Computed values

hexagonal GeO2, V_O-H_i pair, charge -1, C2 symmetry, local vibrational mode: the 4th highest of 4, in a phonon gap by DFT (r2SCAN) (remark: the structure may be metastable in r2SCAN) => modal KE fraction (O neighbour, 0.97 Å from defect H) 0.31, KE(defect H)/KE(mode) 0.31, fraction of the mode's kinetic energy on a nearby O atom (larger contribution of 2 such atoms) 0.08, fraction of the mode's kinetic energy on a nearby O atom (smaller contribution of 2 such atoms) 0.05, angle between the c axis and the displacement of the defect H atom 42 degrees
diamond-cubic Ge, Si_Ge-Li_i pair, at the measured lattice, charge +1, C2v symmetry, local vibrational mode: the 6th highest of 6, shared by the defect's Si and Li by DFT (r2SCAN) => KE(defect Si)/KE(mode) 0.59, KE(defect Li)/KE(mode) 0.22, fraction of the mode's kinetic energy on a Ge atom 2.45 Å from the defect's Si atom (larger fraction of 2 such atoms) 0.07, lower of the kinetic energy distribution (KED) fractions for the 2 germanium atoms 2.45 Å from the defect's silicon 0.07, displacement angle θ relative to ⟨110⟩ (defect Si) 0 degrees
cubic GaAs, point defect O_As, charge +1, C3v symmetry, local vibrational mode: the 2nd highest of 2 by DFT (r2SCAN) (remark: may lie within the host's longitudinal optical band) => KE(defect O)/KE(mode) 0.44, kinetic energy fraction of the mode localised on the largest contributor of the 3 Ga neighbours at 2.02 Å from the defect O 0.09, mode KE fraction on one Ga at 2.02 Å from defect O (2nd highest of 3 values) 0.09, 3rd highest kinetic energy distribution (KED) fraction among the 3 gallium atoms 2.02 Å from the defect's oxygen 0.09, displacement angle θ relative to ⟨111⟩ (defect O) 0 degrees
hexagonal La2O3, point defect Al_La, charge +1, C1 but nearly Cs symmetry, local vibrational mode: the 3rd highest of 4, mostly of atoms other than the defect's Al by DFT (r2SCAN) => modal KE fraction (O neighbour, 1.81 Å from defect Al) 0.47, fraction of the mode's kinetic energy on an O atom 1.80 Å from the defect's Al (largest fraction among 3 such atoms) 0.24, KE(O)/KE(mode) for O at 1.80 Å from defect Al (2nd highest ratio of 3 such atoms) 0.13, KE(defect Al)/KE(mode) 0.10, fraction of the mode's kinetic energy on an O atom 1.80 Å from the defect's Al (3rd largest fraction among 3 such atoms) 0.04
bixbyite Y2O3, Hf_Y-O_i pair, charge -1, C1 symmetry, local vibrational mode: the highest of 3, mainly a stretch of Hf-O by DFT (r2SCAN) => KE(defect O)/KE(mode) 0.36, fraction of the mode's kinetic energy on one O atom 2.53 Å from the defect O atom 0.26, fraction of the mode's kinetic energy on one O atom 2.58 Å from the defect O atom 0.17, fraction of the mode's kinetic energy on one O atom 2.49 Å from the defect O atom 0.06, displacement angle θ relative to ⟨111⟩ (defect O) 9 degrees
3C-SiC, C_Si-N_C pair, 3C polytype, charge 0, C3v symmetry, local vibrational mode: the only one, mostly of atoms other than the defect's C and N, 2-fold degenerate, in a phonon gap by DFT (r2SCAN) => proportion of the vibrational mode's kinetic energy localised on the carbon neighbour with the greater share among the 2 at 1.57 Å from the defect's carbon 0.22, fraction of the mode's kinetic energy on a C atom 1.57 Å from the defect C (smaller fraction of 2 such atoms) 0.19, fraction of the mode's kinetic energy on one C atom 1.58 Å from the defect C atom 0.15
wurtzite ZnO (P6_3mc, hexagonal), Ga_Zn-N_O pair, charge 0, Cs symmetry, local vibrational mode: the 2nd highest of 4 by DFT (r2SCAN) (remark: may lie within the host's longitudinal optical band) => KE(defect N)/KE(mode) 0.78, fraction of the mode's kinetic energy on a Zn atom 1.94 Å from the defect's N atom (larger fraction of 2 such atoms) 0.03, lower of the kinetic energy distribution (KED) fractions for the 2 zinc atoms 1.94 Å from the defect's nitrogen 0.03, angle between the c axis and the displacement of the defect N atom 88 degrees
Cu2O (Pn-3m), N on O's site next to a vacancy of O, charge -1, Cs but nearly C3v symmetry, local vibrational mode: the 3rd highest of 3 by DFT (r2SCAN) (remark: the structure may be metastable in r2SCAN) => KE(defect N)/KE(mode) 0.76, kinetic energy fraction of the mode localised on the largest contributor of the 3 Cu neighbours at 1.80 Å from the defect N 0.10, mode KE fraction on one Cu at 1.80 Å from defect N (2nd highest of 3 values) 0.04, 3rd highest kinetic energy distribution (KED) fraction among the 3 copper atoms 1.80 Å from the defect's nitrogen 0.03, displacement angle θ relative to ⟨100⟩ (defect N) 27 degrees
2H-WS2 (P63/mmc), vacancy of W next to interstitial H, 2H polytype, at the measured lattice, charge -2, Cs symmetry, local vibrational mode: the 2nd highest of 3, a bend or wag of H across its bond to S by DFT (r2SCAN) => KE(defect H)/KE(mode) 0.96, modal KE fraction (S neighbour, 1.35 Å from defect H) 0.03, angle between the c axis and the displacement of the defect H atom 46 degrees
ferroelectric orthorhombic HfO2, N_O-H_i pair, charge +2, at a 3-fold site of O, C1 symmetry, local vibrational mode: the 2nd highest of 4, a bend or wag of H across its bond to N by DFT (r2SCAN) => KE(defect H)/KE(mode) 0.91, KE(defect N)/KE(mode) 0.04, modal KE fraction (O neighbour, 1.50 Å from defect N) 0.04
CaF2 (Fm-3m), O on F's site next to Y on Ca's site, charge 0, C3v symmetry, local vibrational mode: the 2nd highest of 2, 2-fold degenerate by DFT (r2SCAN) (remark: may lie within the host's longitudinal optical band) => proportion of the vibrational mode's kinetic energy carried by an F neighbour 2.85 Å away from the O of the defect (lesser share of 2 such neighbours) 0.02, mode KE fraction on one Ca (2.30 Å from defect O) 0.02, fraction of the mode's kinetic energy on an F atom 2.75 Å from the defect's O (3rd largest fraction among 3 such atoms) 0.02
α-GaN, Fe_Ga-Li_Ga pair, charge -2, Cs symmetry, local vibrational mode: the 4th highest of 9, in a phonon gap by DFT (r2SCAN) => KE(defect Li)/KE(mode) 0.47, kinetic energy distribution (KED) fraction for the more strongly contributing of 2 N atoms located 2.02 Å from the defect Li 0.29, proportion of the vibrational mode's kinetic energy carried by an N neighbour 2.02 Å away from the Li of the defect (lesser share of 2 such neighbours) 0.08, modal KE fraction (N neighbour, 2.03 Å from defect Li) 0.03, angle between the c axis and the displacement of the defect Li atom 47 degrees